tetragonal Sc2PbO2 (I4/mmm, #139), (101) facet
functional: r2SCAN meta-GGA
surface energy γ: 0.9 J/m2

hexagonal CrB2 (P6_3/mmc, #194), (11-22) facet, no spin
functional: r2SCAN meta-GGA
surface energy γ: 2.9 J/m2

CaCO3 (Cc), (30-1) surface
functional: r2SCAN meta-GGA
surface energy γ: 0.8 J/m2
experiment: CaCO3 (R-3c): surface energy 0.23 J/m² (single crystal, solid-vapour)

orthorhombic TaLiCs2O4 (Pca2_1, #29), (012) facet
functional: r2SCAN meta-GGA
surface energy γ: 0.2 J/m2

trigonal MgSi10C10 (P3m1, #156), (11-21) facet
functional: r2SCAN meta-GGA
remark: may be polar
surface energy γ: 3.1 J/m2

orthorhombic PdO2 (Pnma, #62), (120) facet
functional: r²SCAN+rVV10
surface energy γ: 1.5 J/m2

ZnSnN2 (P3m1), (10-11) surface
functional: r2SCAN meta-GGA
remark: may be polar
surface energy γ: 1.4 J/m2

Sc6Ag5 (Immm), (012) surface
functional: r2SCAN meta-GGA
surface energy γ: 1.3 J/m2

triclinic GaCuGeSiAs2P2 (P1, #1), (10-1) facet
functional: r2SCAN meta-GGA
remark: may be polar
surface energy γ: 1.0 J/m2

TlCu3Sc2S5 (Cmcm), (041) surface
functional: r2SCAN meta-GGA
surface energy γ: 0.5 J/m2

triclinic PrK2SbS4 (P-1, #2), (01-1) facet
functional: r²SCAN+rVV10
surface energy γ: 0.4 J/m2

triclinic K3As4OBr2Cl4F7 (P1, #1), (1-21) facet
functional: r2SCAN meta-GGA
surface energy γ: 0.1 J/m2